Simulation summary

DFT-PBEsol predicts that HfCo6Ge6 [P6/mmm, No. 191] has an a-axis lattice constant of 4.979 angstrom, a c lattice constant of 7.685 angstrom, a theoretical density of 9.740 g/cm3, a ⟨d_NN⟩ of 2.424 angstrom, a shortest Hf–X distance (X in the first shell) of 2.611 angstrom and a longest Hf–X distance (X = first-shell neighbor) of 3.141 angstrom.

PET-OMat-S (machine-learned potential) gives TiNbCN [P3m1, No. 156] (remark: without LO-TO splitting) a highest optical phonon frequency at Γ of 660 1/cm.

vdW-DF-cx gives Ag3SBr [R3, No. 146] (cell parameters taken from Ag3SI) (remark: without LO-TO splitting) a highest optical phonon frequency at Γ of 262 1/cm.

DFT-PBEsol predicts that MgMn4S6 [R-3] (-1.2% biaxial strain in the (0001) plane) has a lattice strain Δd/d_0 of the (0001) planes of 0.260 %.